We ran DFT-PBEsol on wurtzite GaN with In on 16.7% of the cation sites ((0001) film at +1% biaxial strain, one quasi-random Ga40In8N48 cell) (remark: not checked against measurements) and found that its cell length a is 3.273 angstrom and its lattice parameter c is 5.243 angstrom.

When wurtzite-phase AlN in which 2.08% of the anions are replaced by carbon and 2.08% by oxygen (relaxed lattice, Al48CN46O simulation cell) is calculated with DFT-HSE06 (remark: not checked against measurements), the cell length a is 3.110 angstrom and the lattice parameter c is 4.972 angstrom.

When ZB AlN containing 16.7% strontium and 16.7% tin (cation basis) (stress-free, Al32Sr8Sn8N48 SQS supercell, one configuration) is calculated with DFT-r2SCAN (remark: not checked against measurements), the cell length a is 4.651 angstrom.

When perovskite SrTiO3 with 2 Nb substituting for Ti and 1 Sr vacancy per 8 formula units (stress-free P2 cell, most stable ordering found, pseudocubic frame with a ≤ b ≤ c) is calculated with r2SCAN+rVV10 (remark: not checked against measurements), the a-axis length is 3.891 angstrom, the lattice parameter b is 3.900 angstrom, the c is 3.948 angstrom, the cell volume per formula unit is 59.90 Å^3, the average bond angle at the anions bridging octahedra is 169.9 deg and the maximum absolute deviation of the lattice angles α, β, γ from 90° is 0.1 deg.